First-principles data

| compound | space group | system | method | remark | tensile surface stress averaged over directions [N/m] |
|---|---|---|---|---|---|
| Sr2NiO4 (100) | Fd-3m | top layer half a layer of Sr, then 2 O | r2SCAN | - | 0.4 |
| Ba3Sc4O9 (01-12) | R-3 | top layer half a layer of BaO, then O | r2SCAN | - | 1.2 |
| BaZnP2O7 (barium zinc pyrophosphate) | P-1 | (010)-oriented surface, top layer O, then O and O | r2SCAN | - | 0.9 |
| RbYTe2 (0001) | P6_3/mmc | top layer half a layer of Rb, then Te | r²SCAN+rVV10 | The ionisation energy lies outside the usual range, so it may be wrong | -0.1 |
| 6-manganese tetraphosphide (001) | P-1 | top layer P, then P and Mn | r2SCAN | - | 1.4 |
| Y2SnSe4 | C2/m | (30-1) surface, ending in 2 Se over Y | r²SCAN+rVV10 | - | 0.3 |
| Ti2GeSi3 | C2221 | (130) surface, ending in Ti2GeSi3 over Ti2GeSi3 | r2SCAN | - | 1.1 |
| C3H9AsN6O4 (011) | P-1 | top layer H, then H2O2 | r²SCAN+rVV10 | - | 0.1 |
| BaAg2Sn2 (001) | I4/mmm | top layer half a layer of Ba, then Sn | r2SCAN | - | 0.0 |
| Ag2Co3(P2O7)2 (001) | P-1 | top layer O, then Ag | r²SCAN+U | - | 1.3 |
| La5Co2 (100) | C2/c | top layer La, then Co | r2SCAN | - | 0.6 |
| SrLaZn2Si2 | P-3m1 | (10-10) surface, ending in half a plane of SrLa over ZnSi | r2SCAN | - | 0.5 |
| PdPS (palladium phosphide sulfide) | Pbcn | (100)-oriented surface, top layer S, then Pd | r²SCAN+rVV10 | - | 0.2 |
| anti-Th3P4-type Y4Sb3 (100) | - | top layer half a layer of Sb, then 2 Y | r²SCAN+rVV10 | - | 0.5 |
| Rb2VO(P2O7) | P2_12_12_1 | (001)-oriented surface, top layer O, then O and O | r²SCAN+U | - | 0.3 |
| MoN2 | P63/mmc | (0001) surface, ending in N over Mo | r2SCAN | - | -3.6 |
| SrNi2P4 (001) | Fddd | top layer half a layer of Sr, then 2 P | r2SCAN | - | -1.3 |
| Sc3FeC4 (001) | Immm | top layer Sc, then 2 C | r2SCAN | - | 2.3 |
| HP-Bi2O3 | P31c | (10-10) surface, ending in O over O | r2SCAN | - | 0.1 |
| AlB2-type niobium diboride (10-10) | - | top layer half a layer of Nb, then B | r2SCAN | - | 3.4 |
| BaYFe2O5 (102) | P4/mmm | top layer half a layer of O, then O and O | r²SCAN+U | - | 1.4 |
| ScTiN2 (10-11) | R-3m | top layer half a layer of Sc, then N | r2SCAN | - | 0.7 |
| Ti2CN | R-3m | (10-14) surface, ending in Ti2CN over Ti2CN | r2SCAN | - | 3.7 |
| BaRh2Ge2 (101) | I4/mmm | top layer half a layer of Ba, then Rh | r2SCAN | - | 0.5 |
| YNb3S6 (10-11) | P6_3/mcm | top layer half a layer of Nb, then S, S, Nb, S and Y | r2SCAN | - | 1.1 |
| Ni2TiSn | Fm-3m | (100) surface, ending in half a plane of Ni over TiSn | r2SCAN | - | 1.4 |
| Rb2CrO4 (rubidium chromate) | Pnma | (001)-oriented surface, top layer Rb, then 2 O | r2SCAN | - | 0.1 |
| Co3B | Pnma | (100) surface, ending in Co over B | r2SCAN | - | 3.1 |
| RuZn3 (114) | I4/mmm | top layer RuZn3, then RuZn3 | r2SCAN | - | 3.0 |
| ordered Sr0.5Ca0.5TiO3 (210) | Pmc2_1 | top layer O, then O, O and SrCaTi2 | r2SCAN | - | 0.9 |
| CaGa | Cmcm | (001) surface, ending in CaGa over CaGa | r2SCAN | - | 0.8 |
| BiSbTe (101) | Pnma | top layer BiTe, then Te | r²SCAN+rVV10 | - | 0.5 |